Computed values

When LiGaTe2 (R3m) is calculated with SevenNet-0 (machine-learned potential), the cell volume per atom is 30 Å³ per atom.
We ran r2SCAN+D3(BJ) on NbWSe3Te (#156) (+2% uniaxial strain along [1-100], other dimensions held) and found that its average distance from each atom to its closest neighbor is 2.601 angstrom, its minimum first-shell distance around W is 2.549 angstrom and its longest W–X distance (X = first-shell neighbor) is 2.732 angstrom.
When α2-Ti3Ga (-0.75% biaxial strain in the (0001) plane) is calculated with GGA-PBEsol, the theoretical band gap is 0.0 eV.
We ran GGA-PBEsol on NbTiN2 (#123) (+2% biaxial strain in the (100) plane) and found that its unit cell dimension c is 4.390 angstrom, its calculated density is 6.870 g/cm^3, its average distance from each atom to its closest neighbor is 2.156 angstrom, its minimum first-shell distance around N is 2.156 angstrom, its longest N–X distance (X = first-shell neighbor) is 2.195 angstrom and its strain perpendicular to the (100) plane is -1.310 %.
We ran EAM (force field) on Co5Pt2Cu (P3m1) and found that its cell volume per atom is 12 Å³ per atom.
When La2Cl3I3 (Amm2) is calculated with optB88-vdW, the Hill-averaged shear modulus G_H is 13.97 GPa and the E_Hill is 35.66 GPa.
When Zn2SnGeO6 (#146) is calculated with GGA-PBEsol (remark: doubtful), the directionally averaged hole effective mass (harmonic mean) is 2.435 m_e.
We ran MEAM (force field) on Co5Cu (P-3m1) (-0.8% biaxial strain in the (0001) plane) and found that its strain energy E_s is 1.611 meV per atom and its mean in-plane stress σ_∥ (positive = tensile) is -2.929 GPa.
When MnFe7B4 (#35) (+2.4% biaxial strain in the (001) plane) is calculated with GGA-PBEsol, the cell volume per atom is 9 Å³ per atom.
We ran PET-OMAD-S (machine-learned potential) on W2MoO9 (#65) and found that its lowest ω_opt(Γ) (< 0 if imaginary) is -305.2 cm^-1.
We ran PBE+D3(BJ) on W3MoSe8 (#44) (-1% biaxial strain in the (001) plane) and found that its longest Se–X distance (X = first-shell neighbor) is 2.538 angstrom and its strain perpendicular to the (001) plane is 0.267 %.
When GaAlAsSb (#156) is calculated with DFT-LDA (remark: doubtful: it includes the strain energy of another functional's geometry), the formation enthalpy is -0.2 eV per atom.